crystal; symmetry; case; functional; result
Ga₃Be₇Pt₈Co₂; Pmmm, no. 47; compare: mixture; BEEF-vdW against the same mixture relaxed again; energy in BEEF-vdW above the mixture of its competing phases 40 meV per atom
Ca2FeGaO5; Ima2; -; DFT (r2SCAN); formation energy -2.53 eV/atom
V₃As₂Se₃; P6₃/mmc, no. 194; -; r²SCAN+rVV10; formation energy -0.57 eV/atom
GaC; C2, no. 5; -; r²SCAN+rVV10; calculated band gap 0.00 eV
NiY₂SiO₆; C2/c, no. 15; -; r²SCAN+U; volume 12.6 Å³/atom
Fe₃Y; R3̄m, no. 166; -; DFT (r2SCAN); magnetisation μ0M in r2SCAN 1.20 T
Cu2RuO5; P-1; -; DFT (r2SCAN); formation energy -0.81 eV/atom
Hf2SiN4; Pnma; -; DFT (r2SCAN); formation energy -1.67 eV/atom
Ti2CuZn3; P63/mmc; -; DFT (r2SCAN); formation energy -0.26 eV/atom
MgBaSe₂; Pnma, no. 62; -; r²SCAN+rVV10; volume 28.1 Å³/atom
TiNi₂S₄; C2/m, no. 12; -; DFT (r2SCAN); "density 4.32 g/cm³; energy above competing phases 33 meV/atom; cohesive energy 4.56 eV/atom; states at Fermi level 0.08 per eV per atom"
Ti₃SiO₈; P2₁/m, no. 11; -; r²SCAN+U; "shear modulus 92 GPa; Young's modulus 232 GPa"
Ta2Fe6C; I4/mmm; (103) surface; DFT (r2SCAN); surface energy 2.68 J/m2
MnPoO₃; Pnma, no. 62; start: HSE06; G0W0 from HSE06; "band gap by G0W0 from HSE06 3.86 eV; least direct gap within one spin by G0W0 from HSE06 4.02 eV; splitting of the conduction edge between the spins by G0W0 from HSE06 0.00 eV; splitting of the valence edge between the spins by G0W0 from HSE06 0.00 eV"
Mg₂GeSiO₆; I4₁/acd, no. 142; no spin; r²SCAN+U+rVV10; formation energy -2.70 eV/atom
In₂BiYO₆; I4/mmm, no. 139; -; r²SCAN+rVV10; formation energy -2.00 eV/atom